Calculated properties

| crystal | case | method | remark | result |
|---|---|---|---|---|
| SiH3Br adsorbed on Si-terminated ZrSi2(021) (axes c < a < b) | - | rev-vdW-DF2 | - | shortest Si-Zr distance (adsorbate Si, surface Zr) 3.24 Å; shortest H-Zr distance (adsorbate H, surface Zr) 2.07 Å; max. Si-H bond length (adsorbate) 1.53 Å; r(Si–Br) within the adsorbate 2.27 Å |
| SiH$_4$(ads) on bare monoclinic-phase ZrO$_2$(001) | coverage 0.93 × 10¹⁴ cm⁻², molecular state | r2SCAN+rVV10 | the surface is metastable, as it has a lower form; at best metastable, as a reacted form is lower in r2SCAN+rVV10; a bond of the surface opens | shortest adsorbate–surface Si–Zr distance 2.97 Å; shortest adsorbate–surface H–Zr distance 2.08 Å; shortest adsorbate–surface Si–O distance 1.67 Å; largest Δr(Si–H) upon adsorption 0.153 Å |